Calculated properties

[r²SCAN] CdHg2SeTe2 [C2, No. 5], indium on the cadmium site (In_Cd), site fraction 1/4: lattice parameter a = 7.652 Å, unit-cell edge length b = 4.699 Å, c-axis lattice parameter = 10.44 Å, avg. dopant–NN distance (4 neighbors) = 2.997 Å, lattice volume change on a per-atom basis = -0.934 %
[B1WC] Sc2InN3 [Pmmm], neutral N interstitial, 24-atom cell (remark: doubtful): calculated largest spacing between adjacent energy levels near the Fermi level = 0.835 eV
[r²SCAN] Mg4Al7Ge [C2, No. 5], intermediate pair configuration: lattice parameter a = 5.921 Å, unit-cell edge length b = 24.57 Å, c-axis lattice parameter = 5.923 Å, minimum Ge–Ge separation = 4.109 Å
[r²SCAN] Y4Ge7 [P2_1, No. 4], neutral missing germanium atom (v_Ge) (site 1 of 4), Y-rich limit, 44-atom supercell: defect formation enthalpy ΔHf = -1.20 eV